DFT results

[scalar-relativistic PBE0] isolated neutral S–Mo diatomic system, lowest electronic state found, head-on collision, vs. center-of-mass energy (remark: not checked against measurements): minimum interatomic separation R_min in a collision at 1 eV = 1.669 Å, minimum interatomic separation R_min in a collision at 3 eV = 1.608 Å, minimum interatomic separation R_min in a collision at 10 eV = 1.469 Å, minimum interatomic separation R_min in a collision at 30 eV = 1.278 Å, minimum interatomic separation R_min in a collision at 100 eV = 1.020 Å, minimum interatomic separation R_min in a collision at 300 eV = 0.784 Å
[scalar-relativistic Hartree-Fock] isolated neutral Ne–Ca diatomic system, lowest electronic state found, head-on collision, vs. center-of-mass energy (remark: not checked against measurements): minimum interatomic separation R_min in a collision at 1000 eV = 0.3912 Å, minimum interatomic separation R_min in a collision at 3000 eV = 0.2378 Å
[scalar-relativistic MP2] an isolated pair of neutral Br and Nb atoms, lowest electronic state found, head-on collision, by centre-of-mass energy (remark: not checked against measurements; less sure, as one determinant describes the pair poorly): minimum interatomic separation R_min in a collision at 1 eV = 1.841 Å, minimum interatomic separation R_min in a collision at 3 eV = 1.773 Å, minimum interatomic separation R_min in a collision at 10 eV = 1.618 Å
[scalar-relativistic PBE0] isolated neutral Co–Pb diatomic system, lowest electronic state found, head-on collision, vs. center-of-mass energy (remark: not checked against measurements; lacks spin-orbit coupling, which matters here): minimum interatomic separation R_min in a collision at 1 eV = 1.947 Å, minimum interatomic separation R_min in a collision at 3 eV = 1.843 Å, minimum interatomic separation R_min in a collision at 10 eV = 1.654 Å, minimum interatomic separation R_min in a collision at 30 eV = 1.421 Å, minimum interatomic separation R_min in a collision at 100 eV = 1.145 Å
[scalar-relativistic PBE0] isolated neutral P–Zr diatomic system, lowest electronic state found, head-on collision, vs. center-of-mass energy (remark: not checked against measurements): minimum interatomic separation R_min in a collision at 1 eV = 1.712 Å, minimum interatomic separation R_min in a collision at 3 eV = 1.652 Å, minimum interatomic separation R_min in a collision at 10 eV = 1.508 Å, minimum interatomic separation R_min in a collision at 30 eV = 1.294 Å, minimum interatomic separation R_min in a collision at 100 eV = 1.028 Å, minimum interatomic separation R_min in a collision at 300 eV = 0.771 Å
[scalar-relativistic ωB97M-V] isolated neutral C–N diatomic system, lowest electronic state found, head-on collision, vs. center-of-mass energy (remark: not checked against measurements): minimum interatomic separation R_min in a collision at 1000 eV = 0.2045 Å, minimum interatomic separation R_min in a collision at 3000 eV = 0.1087 Å
[scalar-relativistic ωB97M-V] isolated neutral Tl–Pb diatomic system, lowest electronic state found, head-on collision, vs. center-of-mass energy (remark: not checked against measurements; lacks spin-orbit coupling, which matters here): minimum interatomic separation R_min in a collision at 1 eV = 2.242 Å, minimum interatomic separation R_min in a collision at 3 eV = 2.103 Å, minimum interatomic separation R_min in a collision at 10 eV = 1.867 Å, minimum interatomic separation R_min in a collision at 30 eV = 1.619 Å, minimum interatomic separation R_min in a collision at 100 eV = 1.338 Å
[scalar-relativistic ωB97M-V] an isolated pair of neutral Be and Ge atoms, lowest electronic state found, head-on collision, by centre-of-mass energy (remark: not checked against measurements): minimum interatomic separation R_min in a collision at 1000 eV = 0.3067 Å, minimum interatomic separation R_min in a collision at 3000 eV = 0.1855 Å
[scalar-relativistic LDA] an isolated pair of neutral C and Si atoms, lowest electronic state found, head-on collision, by centre-of-mass energy (remark: not checked against measurements): minimum interatomic separation R_min in a collision at 1 eV = 1.245 Å, minimum interatomic separation R_min in a collision at 3 eV = 1.200 Å, minimum interatomic separation R_min in a collision at 10 eV = 1.092 Å, minimum interatomic separation R_min in a collision at 30 eV = 0.919 Å, minimum interatomic separation R_min in a collision at 100 eV = 0.662 Å, minimum interatomic separation R_min in a collision at 300 eV = 0.4626 Å
[scalar-relativistic CCSD(T)] isolated neutral H–Si diatomic system, lowest electronic state found, head-on collision, vs. center-of-mass energy (remark: not checked against measurements): minimum interatomic separation R_min in a collision at 1000 eV = 0.1094 Å
[scalar-relativistic PBE0] isolated neutral As–Ag diatomic system, lowest electronic state found, head-on collision, vs. center-of-mass energy (remark: not checked against measurements): minimum interatomic separation R_min in a collision at 1 eV = 1.895 Å, minimum interatomic separation R_min in a collision at 3 eV = 1.787 Å, minimum interatomic separation R_min in a collision at 10 eV = 1.594 Å, minimum interatomic separation R_min in a collision at 30 eV = 1.372 Å, minimum interatomic separation R_min in a collision at 100 eV = 1.117 Å, minimum interatomic separation R_min in a collision at 300 eV = 0.887 Å
[scalar-relativistic CCSD(T)] an isolated pair of neutral Ti and Zr atoms, lowest electronic state found, head-on collision, by centre-of-mass energy (remark: not checked against measurements): minimum interatomic separation R_min in a collision at 10 eV = 1.473 Å, minimum interatomic separation R_min in a collision at 30 eV = 1.281 Å, minimum interatomic separation R_min in a collision at 100 eV = 1.034 Å, minimum interatomic separation R_min in a collision at 300 eV = 0.806 Å, minimum interatomic separation R_min in a collision at 1000 eV = 0.573 Å, minimum interatomic separation R_min in a collision at 3000 eV = 0.3939 Å